Simulation summary

When NaLi₅Sn₂ in R3m is calculated with DFT-r2SCAN, the width of the photon-energy interval showing hyperbolic behaviour is 0.00 eV, the chroma is 13, the L* is 67, the a* is 2, the b* is -13 and the lowest principal plasma energy is 4.07 eV.
When YNiZn in P6̄2m is calculated with DFT-r2SCAN, the width of the photon-energy interval showing hyperbolic behaviour is 0.00 eV, the chroma is 2, the L* is 79, the a* is 1, the b* is -2 and the lowest principal plasma energy is 3.20 eV.
When Cu₅Al₄Si in C2/m is calculated with DFT-r2SCAN, the width of the photon-energy interval showing hyperbolic behaviour is 0.00 eV, the chroma is 2, the L* is 82, the a* is -2, the b* is 0.00 and the lowest principal plasma energy is 4.67 eV.
When TaNbS in P4/nmm is calculated with DFT-r2SCAN, the width of the photon-energy interval showing hyperbolic behaviour is 0.00 eV, the chroma is 8, the L* is 77, the a* is 0.00, the b* is 8 and the lowest principal plasma energy is 2.19 eV.
When LuCoGa₅ in P4/mmm is calculated with DFT-r2SCAN, the width of the photon-energy interval showing hyperbolic behaviour is 0.00 eV, the chroma is 8, the L* is 78, the a* is 1, the b* is -8 and the lowest principal plasma energy is 3.76 eV.
When CaMgPd in Pnma is calculated with DFT-r2SCAN, the width of the photon-energy interval showing hyperbolic behaviour is 0.00 eV, the chroma is 11, the L* is 87, the a* is -1, the b* is 11 and the lowest principal plasma energy is 4.20 eV.
We ran DFT-r2SCAN on BaCdIn₂Pb in I4mm and found that its width of the photon-energy interval showing hyperbolic behaviour is 0.00 eV, its chroma is 2, its L* is 83, its a* is -2, its b* is -1 and its lowest principal plasma energy is 2.69 eV.
When K₂CoPt₃Te₆ in P3̄m1 is calculated with r2SCAN+rVV10, the width of the photon-energy interval showing hyperbolic behaviour is 0.00 eV, the chroma is 4, the L* is 68, the a* is -3, the b* is 3 and the lowest principal plasma energy is 1.29 eV.
We ran r2SCAN+rVV10 on KCo₂Se₂ in I4/mmm and found that its width of the photon-energy interval showing hyperbolic behaviour is 0.30 eV, its chroma is 21, its L* is 62, its a* is -5, its b* is 21 and its lowest principal plasma energy is 0.02 eV.
We ran DFT-r2SCAN on Li₈Hg in P3̄1m and found that its width of the photon-energy interval showing hyperbolic behaviour is 0.00 eV, its chroma is 11, its L* is 95, its a* is -4, its b* is 11 and its lowest principal plasma energy is 5.05 eV.
When Sc₂PdAu in Fm3̄m is calculated with DFT-r2SCAN, the width of the photon-energy interval showing hyperbolic behaviour is 0.00 eV, the chroma is 28, the L* is 67, the a* is 19, the b* is 21 and the lowest principal plasma energy is 6.21 eV.
We ran r2SCAN+rVV10 on ScAuSi in P6̄m2 and found that its width of the photon-energy interval showing hyperbolic behaviour is 0.00 eV, its chroma is 1, its L* is 76, its a* is 1, its b* is -1 and its lowest principal plasma energy is 1.21 eV.